Compound, Symmetry, Theory, Remark, Mixing energy relative to AgSbTe₂ and AgSbSe₂ in the P4/mmm structure [meV atom⁻¹]
tetragonal Ag₂Sb₂TeSe₃, "I4/mmm, no. 139", r²SCAN, doubtful: the cell and its end members may not have kept one structure, 1.141
tetragonal AgSbTeSe, "I-4m2, no. 119", SevenNet-l3i5 (machine-learned potential), doubtful: the cell and its end members may not have kept one structure, 11.46